Computed values

The (11-20) surface of Cd2SeTe in P3m1 (11.0 Å film) was studied in HSEsol, where its calculated VBM–CBM gap equals 2.10 eV.

Within GFN1-xTB (tight binding), orthorhombic ordered Ge₀.₇Sn₀.₂Si₀.₁ in Imm2 is found to have a vL (polycrystal) of 4.697 km s⁻¹, an isotropic aggregate VS of 2.494 km s⁻¹ and a Debye temperature from elastic wave velocities of 282.3 K.

Within DFT (LDA), the neutral S vacancy in trigonal ordered MoS₀.₅Se₁.₅ in P3m1 (24-site supercell, all Δμ = 0 relative to the elemental phases) (remark: doubtful: it includes the strain energy of another functional's geometry) is found to have a formation energy of 4.09 eV.

trigonal PtNiAl₃ in P3m1 was studied in SevenNet-0 (machine-learned potential), where its elastic tensor component C44 equals 31.43 GPa, its polycrystalline Poisson's ratio ν (Hill average) equals 0.373, its vL (polycrystal) equals 5.047 km s⁻¹, its isotropic aggregate VS equals 2.273 km s⁻¹ and its Debye temperature from elastic wave velocities equals 308.6 K.

Within DFT-PBE, the neutral P vacancy in cubic ordered InAs₀.₇₅P₀.₂₅ in P-43m (32-site supercell, all Δμ = 0 relative to the elemental phases) is found to have a formation energy of 2.51 eV.

A film with its surfaces parallel to the (110) planes of Li₂AgPb (thickness: approx. 9 Å) was studied in DFT-PBEsol, where its mean density of states in a window of roughly ±0.2 eV centred on EF equals 0.386 states/eV per atom.

The (010) surface of brookite TiO2 in Pbca (4.6 Å film) was studied in PET-OMat-S+D3(BJ) (machine-learned potential), where its surface energy per unit area equals 0.99 J/m². Experimentally, TiO2 (brookite, Pbca) has a mean surface energy of 1 J/m² (calorimetry).

Within DFT (LDA), monoclinic YLaSi₂O₇ in C2 is found to have a volume of 13.3 A^3/atom.

A 2D slab of HfSn₂S₅Se was studied in DFT-PBEsol (remark: doubtful), where its electron affinity equals 5.53 eV.

Within DFT-PBEsol, a sheet of Sn3SSe5 is found to have an orientationally averaged effective hole mass (harmonic average) of 0.378 m0.

A Fe-on-Ta substitution in hexagonal WTaTe₄ in P-6m2 (1 out of 4) was studied in rev-vdW-DF2 (remark: doubtful), where its mean density of states in a window of roughly ±0.4 eV centred on EF equals 0.231 states/eV per atom.

orthorhombic SrZrAg₂Ga₂ in Imm2 was studied in DFT-r2SCAN (remark: doubtful: it includes the strain energy of another functional's geometry), where its E_form equals -0.29 eV/atom.

tetragonal MoNi in P4/mmm was studied in DFT-PBEsol, where its bulk modulus equals 262 GPa.

The (11-20) surface of RuCuAl4 in R-3m (6.1 Å film) was studied in DFT-PBE, where its work function equals 4.12 eV.

a trigonal Pt₂Al₃(10-10) slab in P-3m1 (14.6 Å thick) was studied in DFT (LDA), where its mean density of states in a window of roughly ±0.2 eV centred on EF equals 0.249 states/eV per atom.

Within DFT-PBE, a (0001) film of NbC (about 9 Å thick, with Al for the outermost Nb) is found to have a calculated VBM–CBM gap of 0.00 eV.

Within PBEsol+D3(BJ), a neutral native S interstitial in monoclinic ZnCd₂SSe₂ in Cm (30-site supercell, all Δμ = 0 relative to the elemental phases) (remark: doubtful: it includes the strain energy of another functional's geometry) is found to have a formation energy of 0.20 eV.

a rhombohedral AgAl₄(10-11) slab in R-3m (7.5 Å thick) was studied in vdW-DF2, where its work function equals 4.14 eV.

rhombohedral zinc metasilicate in R32 was studied in DFT-PBE, where its length of lattice vector a equals 4.970 Å, its c equals 12.90 Å, its density equals 5.109 g/cm^3, its avg. NN distance rNN equals 1.853 Å and its average distance from Si to its 6 nearest neighbors equals 1.832 Å. As measured, ZnSiO3 (ilmenite, R-3) has a density of 5.253 g/cm³ (X-ray density, powder X-ray diffraction).

CdZnO2 in P-4m2 was studied in DFT (LDA), where its length of lattice vector a equals 3.312 Å and its c equals 4.858 Å.

A sheet of monoclinic GeAs in C2/m (2 layers) was studied in r2SCAN+D3(BJ) (remark: doubtful), where its cleaving energy equals 0.39 J/m².

Within MACE-MPA-0 (machine-learned potential), triclinic MgCd₂ZnTe₂Se₂ in P1 is found to have an E_form of -0.69 eV/atom.

A 2D slab of trigonal SiSSe in P3m1 (thickness of 4 layers) was studied in r2SCAN+rVV10 (remark: doubtful), where its ionization energy equals 5.22 eV.

The (010) surface of Sb4Te5Se in Cm (8.5 Å film) was studied in DFT-PBEsol, where its surface energy per unit area equals 0.37 J/m².